Computed values

formula; space group; case; theory; remark; result
antimonselite (Sb₂Se₃); -; Sc incorporated on the Sb sublattice, 4c Wyckoff site, 5 Se neighbors, mean distance 2.84 Å; DFT-HSE06; -; "nearest-neighbour Sc–Se distance, charge state +2 2.66 Å; off-centre displacement of the Sc atom at charge +2 0.77 Å; nearest-neighbour Sc–Se distance, charge state 0 2.53 Å; off-centre displacement of the Sc atom at charge 0 0.28 Å"
4H-SiC; -; Be incorporated on the Si sublattice paired with O incorporated on the C sublattice, ground-state structure at each charge state q; DFT-HSE06; not checked against measurements; "Ω_rel at q = 0 -2.7 Å^3; slope of the defect formation energy versus biaxial strain in the (001) plane (tensile positive) for charge state 0 37 meV/%; strain derivative of the defect formation energy for uniaxial stress along [100] (tensile strain positive), charge state 0, minimum over defect orientations -9 meV/%; dE_f/dε for uniaxial stress ∥ [100] (ε > 0 in tension, q = 0, max. over orientations) 61 meV/%"
CuAl; #12; off-center N_Cu, Cu site, Wyckoff position 4i, nearest neighbor Al at 2.38 Å, β = 125°; PBEsol + defect scattering theory; "not checked against measurements; another form may be the real one; another form has nearly the same energy"; orientationally averaged specific residual resistivity (dilute limit) 19.4 μΩ cm per at.%
bare monoclinic HfO₂(1̄11); -; reaction AlMe2(OiPr) → AlMe(OiPr)* + Me* (dissociative adsorption), 1.31 nm² surface cell; r²SCAN+rVV10; charges from the smooth valence density; "Bader atomic charge on the reacting Hf centre at the saddle point 2.62 e; Bader atomic charge on the reacting O centre at the saddle point -1.42 e; Bader atomic charge on the reacting Al centre at the saddle point 2.41 e; Bader atomic charge on the reacting C centre at the saddle point -0.55 e"
amorphous oxide with a metal composition of In:Ga:Zn = 3:2:1; -; O atom (neighbours In at 2.11 Å (which has 5 O), In at 2.15 Å (6 O), In at 2.22 Å (6 O), In at 2.40 Å (6 O)), quenched sample no. 7, free of defects, convolved with a 1 eV broadening function, energies calibrated on the observed peak of ZnO; LAK with a full core hole on r²SCAN geometries; "not checked against measurements; a learned potential made the glass"; "absolute height of the 1st of 3 peaks in the oxygen K-edge absorption spectrum 1.01 Mb; O K-edge XAS peak cross-section (peak 2 of 3) 0.81 Mb; O K-edge XANES intensity at the top of peak 3 of 3 (as a cross section) 0.38 Mb"
Zn₂SnO₄ (P₄₁₂₂):Ta_Sn 25%, 3.1×10²¹ cm⁻³; -; without spin-orbit coupling, periodic arrangement of neutral dopant atoms, undoped bulk r2SCAN cell dimensions; LAK on r²SCAN geometries; the same calculation in HSE06 missed its lab check; "optical effective mass along the c axis (undoped host, rigid bands, same electron concentration) 0.566 m_0; rigid-band optical mass m*_opt perpendicular to c of the undoped crystal at matched electron density 0.579 m_0"
the reaction Hf(NH2)CpCl* → HfCp(NH)Cl* + H* on Hf/N-terminated HfN(100); -; -; r²SCAN+rVV10//rev-vdW-DF2; "the same calculation in rev-vdW-DF2 missed its lab check; the barrier may be too low, as DFT didn't follow the whole path"; barrier height from the adsorbed reactant to the transition state 0.97 eV
bare rutile TiO2(110); -; ordered monolayer of the alcohol C8H18O (R-OH → RO* + H*, R = octyl, H* on a surface anion); r²SCAN+rVV10 on rev-vdW-DF2 geometries; "this kind of calculation missed its lab check; sensitive to the slab's thickness; at one density or more, protons moved, so the layer isn't quite the equation's product"; surface coverage that minimizes the energy per molecule (out of 2.61, 3.49 and 5.23) 3.49 molecules/nm²
amorphous oxide with a metal composition of In:Ga:Zn = 3:1:1; -; O atom (of those within 4 Å) whose 1s level changes most at an O vacancy (charge +2); r²SCAN with half a core hole; "such values missed their lab check; a learned potential made the glass; some sites aren't minima in HSE06; some sites include a lasting rearrangement of the glass"; "site-matched ΔE0 of the O K edge onset relative to the pristine host, averaged over 4 sites bonded to 3 In -0.11 eV; site-matched ΔE0 of the O K edge onset relative to the pristine host, averaged over 4 sites bonded to 4 In -0.52 eV; average defect-induced shift in the absorption onset of the O K edge, same atom with and without the defect, for the 5 absorbing sites bonded to 1 In, 1 Ga and 1 Zn -0.43 eV; 34-site average of the O K-edge NEXAFS centroid shift with respect to the same atom in the defect-free cell -0.14 eV; O K-edge absorption centroid shift relative to the same atom without the defect, minimum over 34 sites -0.48 eV; O K-edge absorption centroid shift relative to the same atom without the defect, maximum over 34 sites 0.19 eV"
F-Ge(110) surface with each top Ge atom singly terminated; -; "etch step (*Ge)(*GeF)GeF2 + H2O(g) → (*Ge)GeF2(OH) + *GeHF (H2O breaking the Ge-Ge chain bond; once the site has reacted with 1 F2), 1.36 nm² supercell"; r²SCAN+rVV10; -; "r(Ge–O) (newly formed bond, product) 1.75 Å; r(Ge–H) (newly formed bond, product) 1.51 Å"
elementary step HI* + O* → OH* + I* on NiAl(100) with Al termination; -; -; harmonic transition-state theory on r²SCAN+rVV10//rev-vdW-DF2; "the same calculation in rev-vdW-DF2 missed its lab check on barriers; probably too high; no saddle, as the path falls straight to the products"; lg(k_rev/s⁻¹) at 300 °C, site-normalised, unit coverages -4.8
adsorbate-free Cu₂O(111); -; "band of the Hf-Cl stretch of Cl bonded to Hf (mixed with the Cu-O stretch of O bonded to three Cu and Hf; one mode per cell) at the reacting site after the step HfCl4 → HfCl3* + Cl*, 1.2 nm² supercell"; rev-vdW-DF2; "such values missed their lab check in r2SCAN+rVV10; another termination may be more stable; the product may have lower forms; less sure, as it couples to atoms that were held"; band position (harmonic approximation) 363 1/cm